MgPb₄Se₃S₂ (Immm, no. 71) by LDA (remark: doubtful: it includes the strain energy of another functional's geometry) -> energy of mixing from MgPb4S5 and MgPb4Se5 in the Immm structure 9.106 meV/atom